Calculated properties

Within r²SCAN-D4/SMD//B3LYP-D4 with no outer waters, the reaction of [La(C2H4NO2)(H2O)8]²⁺ with C2H4NO2⁻ in water to give [La(C2H4NO2)2(H2O)5]⁺ and 3 H2O (ligand, in any protonation state: glycinate) (remark: the same calculation in ωB97M-V/SMD missed its lab check; the method's mean absolute error on like measurements is 10.1 log units) is found to have a decadic logarithm of the complexation constant at 25 °C of 7.8.
Within r²SCAN-D4/SMD//B3LYP-D4 with 12 explicit outer waters, the binding of C2H6O7P2²⁻ to [Ti(H2O)6]³⁺ in water to give [Ti(C2H6O7P2)(H2O)4]⁺ and 2 H2O (ligand, in any protonation state: 1-hydroxyethane-1,1-diphosphonate) (remark: the same calculation in ωB97M-V/SMD missed its lab check; the method's mean absolute error on like measurements is 2.9 log units) is found to have a decadic logarithm of the complexation constant at 25 °C of 8.4.
the binding of C2H6O7P2²⁻ to [Ce(H2O)8]³⁺ in water to give [Ce(C2H6O7P2)(H2O)6]⁺ and 2 H2O (ligand, in any protonation state: 1-hydroxyethane-1,1-diphosphonate) was studied in ωB97M-V/SMD//B3LYP-D4 with no outer waters (remark: this method missed its lab check; the method's mean absolute error on like measurements is 9.3 log units), where its decadic logarithm of the complexation constant at 25 °C equals 15.4 and its standard Gibbs energy of reaction (ΔrG°) at 25 °C equals -87.7 kJ/mol.
Within ωB97M-V/SMD//B3LYP-D4 with 12 explicit outer waters, the ligand substitution reaction [Co(C3H4N2)(H2O)5]³⁺ + C3H4N2 → [Co(C3H4N2)2(H2O)4]³⁺ + H2O in water (ligand, in any protonation state: pyrazole) (remark: this method missed its lab check; the method's mean absolute error on like measurements is 2.5 log units) is found to have a decadic logarithm of the complexation constant at 25 °C of 6.4 and a standard Gibbs energy of reaction (ΔrG°) at 25 °C of -36.7 kJ/mol.
the aqueous equilibrium [Ti(H2O)6]³⁺ + HPO4²⁻ ⇌ [Ti(H2PO4)(OH)(H2O)4]⁺ + H2O (ligand, in any protonation state: phosphate) was studied in PBE0-D3(BJ)/SMD//B3LYP-D4 with no outer waters (remark: the same calculation in ωB97M-V/SMD missed its lab check; the method's mean absolute error on like measurements is 10.0 log units), where its decadic logarithm of the complexation constant at 25 °C equals 26.4.
Within LC-ωPBE-D3(BJ)/SMD//B3LYP-D4 with no outer waters, the aqueous equilibrium [Ce(H2O)9]⁴⁺ + Br⁻ ⇌ [CeBr(H2O)8]³⁺ + H2O (remark: the same calculation in ωB97M-V/SMD missed its lab check; the method's mean absolute error on like measurements is 10.4 log units) is found to have a decadic logarithm of the complexation constant at 25 °C of 7.4.
the aqueous equilibrium [Ag(C2H2N3)(H2O)] + C2H2N3⁻ ⇌ [Ag(C2H2N3)2]⁻ + H2O (ligand, in any protonation state: 1,2,4-triazole) was studied in ωB97M-V/SMD//B3LYP-D4 with no outer waters (remark: this method missed its lab check; the method's mean absolute error on like measurements is 9.3 log units), where its decadic logarithm of the complexation constant at 25 °C equals 9.5 and its standard Gibbs energy of reaction (ΔrG°) at 25 °C equals -54.2 kJ/mol.
the reaction of [Ir(H2O)6]³⁺ with C3H3N2⁻ in water to give [Ir(C3H4N2)(OH)(H2O)4]²⁺ and H2O (ligand, in any protonation state: pyrazole) was studied in ωB97M-V/SMD//B3LYP-D4 with 12 explicit outer waters plus a DLPNO-CCSD(T) correction found without them (remark: the same calculation in ωB97M-V/SMD missed its lab check; the method's mean absolute error on like measurements is 2.3 log units; a structure keeps a stray imaginary mode), where its decadic logarithm of the complexation constant at 25 °C equals 22.6.